First-principles data

formula & theory & remark & Δz of Pt above the outermost atomic plane (q = 0) [Å] & Bader charge of Pt for the defect in charge state 0 [e] & net spin magnetic moment (q = -1) [Bohr magnetons] & shortest Pt–S bond length, charge state -1 [Å] & Δz of Pt above the outermost atomic plane (q = -1) [Å] & Bader charge of Pt for the defect in charge state -1 [e] \\
\hline
Pt adatom on free-standing monolayer GaS & HSE06 & such sites, shapes and spins missed their lab check & 0.29 & -0.27 & 1 & 2.26 & 0.25 & -0.28 \\